According to r2SCAN+rVV10, Bi2O2Se(101) [I4/mmm] with a Cu2MgSiS4(010) [Pmn21] overlayer has a work of separation of 0.412 J/m², a shortest distance across of 2.10 Å and an interface dipole of 0.673 eV. According to r2SCAN+rVV10, Pd(111) [Fm-3m] with a Pd2Si(11-21) [P-62m] overlayer has a work of separation of 3.87 J/m², a shortest distance across of 2.30 Å and a contact potential of -0.245 eV. At the r2SCAN+rVV10 level, I4/mcm TiSb2(101) on P63/mmc Tl(10-11) shows a work of separation of 1.08 J/m², a shortest distance across of 2.95 Å and a contact potential of 0.780 eV. According to r2SCAN+rVV10, Zn3Mo2O9(101) [P21/m] with a TiB2(10-12) [P6/mmm] overlayer (remark: this method failed a lab check: work of separation) has a work of separation of 2.98 J/m². According to r2SCAN+rVV10, Ir(100) [Fm-3m] with a CrO2(110) [P42/mnm] overlayer has a work of separation of 2.70 J/m², a shortest distance across of 1.86 Å and a contact potential of 0.294 eV. At the r2SCAN+rVV10 level, Fm-3m Au(110) on C2/c ZrMo2O8(001), fit 2 (remark: this method failed a lab check: work of separation) shows a work of separation of 0.521 J/m². According to r2SCAN+rVV10, TiN(100) [Fm-3m] with a Rh(100) [Fm-3m] overlayer has a work of separation of 3.00 J/m², a shortest distance across of 2.13 Å and a contact potential of 2.38 eV. At the r2SCAN+rVV10 level, MgF2(110) [P42/mnm] with a BaH2(011) [Pnma] overlayer shows a work of separation of 1.08 J/m², a shortest distance across of 1.82 Å and an interface dipole of -1.40 eV. According to r2SCAN+rVV10, Fm-3m La(100) on I-42d CuGaSe2(101) (remark: this method failed a lab check: work of separation) has a work of separation of 2.13 J/m². According to r2SCAN+rVV10, ZrN(100) [Fm-3m] with a V2AlC(0001) [P63/mmc] overlayer has a work of separation of 2.82 J/m², a shortest distance across of 2.30 Å and a contact potential of 2.76 eV. According to r2SCAN+rVV10, bilayer Al2Te5 (remark: this method failed a lab check: work of separation) has a work of separation of 0.257 J/m². At the r2SCAN+rVV10 level, Bi3Se4(0001) [R-3m] with a Pd2B(110) [Pnnm] overlayer shows a work of separation of 1.17 J/m², a shortest distance across of 2.56 Å and a contact potential of -0.249 eV. At the r2SCAN+rVV10 level, Pnma NiSi(111) on P63/mmc Ru(10-11), fit 2 shows a work of separation of 5.15 J/m², a shortest distance across of 2.29 Å and a contact potential of -0.230 eV. According to r2SCAN+rVV10, TiAlN2(001) [P4/mmm] [rock salt (100)] with a HfN(100) [Fm-3m] overlayer has a work of separation of 1.61 J/m², a shortest distance across of 2.18 Å and a contact potential of 0.570 eV. According to r2SCAN+rVV10, Zr(10-11) [P63/mmc] with a Hf(10-11) [P63/mmc] overlayer, lattice match 2 has a work of separation of 4.10 J/m², a shortest distance across of 3.14 Å and a contact potential of 0.0456 eV. According to r2SCAN+rVV10, the CaO(110)–Ir(111) interface (remark: this method failed a lab check: a work of adhesion's change between two substrates) has a work of separation of 1.73 J/m², a work of adhesion (at most twice the metal's surface energy) of 1.73 J/m² and a contact angle of 114 degrees. According to r2SCAN+rVV10, Fd-3m LuIr2(100) on Pnma TiSi(110) has a work of separation of 4.03 J/m², a shortest distance across of 2.33 Å and a contact potential of -0.306 eV. At the r2SCAN+rVV10 level, CdS(110) [F-43m] with a PbTiO3(100) [P4mm] overlayer shows a work of separation of 0.751 J/m², a shortest distance across of 2.33 Å and an interface dipole of -1.23 eV. According to r2SCAN+rVV10, Pmn21 Ag3AsS4(010) on I4/mcm TlInSe2(100) has a work of separation of 0.351 J/m², a shortest distance across of 2.83 Å and an interface dipole of 0.186 eV. According to r2SCAN+rVV10, Au(100) [Fm-3m] with a ZrSi(010) [Cmcm] overlayer, lattice match 2 has a work of separation of 2.88 J/m², a shortest distance across of 2.42 Å and a contact potential of -0.659 eV. At the r2SCAN+rVV10 level, Nb2GaC(0001) [P63/mmc] with a Nb3Au(100) [Pm-3n] overlayer shows a work of separation of 4.87 J/m², a shortest distance across of 2.77 Å and a contact potential of -0.243 eV. According to r2SCAN+rVV10, R-3m NaYS2(0001) on Immm K2PtS2(011), fit 2 has a work of separation of 0.705 J/m², a shortest distance across of 2.67 Å and an interface dipole of -0.812 eV. At the r2SCAN+rVV10 level, Ca2GeO4(010) [Pnma] with a ScSe(100) [Fm-3m] overlayer (remark: this method failed a lab check: work of separation) shows a work of separation of 0.998 J/m². According to r2SCAN+rVV10, AlB2(10-12) [P6/mmm] with an Yb(100) [Fm-3m] overlayer has a work of separation of 2.84 J/m², a shortest distance across of 2.45 Å and a contact potential of -2.31 eV.